Calculated properties

trigonal MoW$_3$S$_3$Se$_5$ (P3m1), neutral S$_{Se}$ (site 2 of 5), calculated in a cell of 36 atoms | PBE+D3(BJ) | calculated max. energy gap near E$_F$ 0.587 eV | calculated highest occupied to lowest unoccupied eigenvalue gap 0.587 eV
SrCaOsH6 (F-43m), Re substituting for Os, 1 in 4 | DFT (LDA) | calculated max. energy gap near E$_F$ 1.847 eV | calculated highest occupied to lowest unoccupied eigenvalue gap 0.000 eV
Fe, (110) thin film, ≈8 Å thick, Fe → Co substitution at the outermost Fe sites | DFT-PBE | net magnetization 2.17 μB/atom
trigonal Al$_2$Hf$_4$CN (P-3m1), neutral Al$_{i}$, calculated in a cell of 32 atoms | DFT-PBE | density of electronic states g(E) within roughly 0.4 eV on either side of the Fermi level 0.332 states/eV per atom
monoclinic Sn$_3$GeS$_8$ (P2/m), free-standing 2D crystal, 2L | MS2 | IP 6.88 eV
Ba2SrTi3O9 (Amm2), La substituting for Ba (site 1 of 2), 1 in 4 | DFT-PBEsol | lattice parameter along the a axis 3.939 Å | unit-cell edge length b 5.580 Å | c lattice constant 16.72 Å | average nearest-neighbor distance at the 12-coordinate dopant site 2.728 Å | atomic volume change ΔΩ/Ω$_0$ -1.921 %
rhombohedral Al$_6$Ni(11-20) (R-3m), 5.6 Å thin film | DFT (LDA) | density of electronic states g(E) within roughly 0.2 eV on either side of the Fermi level 0.399 states/eV per atom
tetragonal CuBa$_2$HgO$_4$ (P4/mmm), neutral O$_{i}$, calculated in a cell of 32 atoms | DFT-PBEsol (remark: doubtful) | density of electronic states g(E) within roughly 0.4 eV on either side of the Fermi level 0.348 states/eV per atom
orthorhombic HInO$_2$(100) (Pmn2$_1$), 8.2 Å thin film | AM05 | CBM depth below vacuum 4.60 eV
SrHfRu4Si4 (#12), (010) surface, 6.2 Å thick film | optB88-vdW | workfunction 4.40 eV
hexagonal PbTl$_3$(0001) (P6$_3$/mmc), 5.6 Å thin film | DFT (LDA) | workfunction 4.25 eV
orthorhombic Ta$_2$O$_5$(010) (Cmmm), 19.7 Å thin film | DFT-PBEsol (remark: doubtful: it includes the strain energy of another functional's geometry) | E$_{surf}$ 0.79 J m-2